DFT results

compound	symmetry	case	functional	remark	result
Zn2Mg2SeTe3	R3m	-2% uniaxial strain along [11-20]	r²SCAN	-	strain-induced change in total energy 2.106 meV/atom; uniaxial normal stress (compression negative) -1.163 GPa
LiO2Rh	No. 160	-	RPA@r2SCAN	-	formation enthalpy -1.34 eV per atom
RbKSr2Sb2	P4mm	-	optB88-vdW	-	mean atomic volume 44.4 Å³ per atom
ClF6Na	No. 148	-	LDA	doubtful: it relaxed to a cell whose proportions differ from the given one's by over 8%	electron effective mass 2.07 m₀
Ge3Si5	No. 160	-	HSE12s	-	calculated E_g^dir 1.528 eV
Pb2SSe3Zn2	No. 160	at the lattice parameters of Hg2Zn2SSe3	LDA	-	calculated band-gap energy 0.21 eV
Ga3BP3Sb	Amm2	-	HSE06	-	calculated band-gap energy 1.54 eV
Hg3LiPd2Y6	No. 107	-	r²SCAN	-	min. optical phonon freq. at Γ (imag. as negative) 36.92 cm-1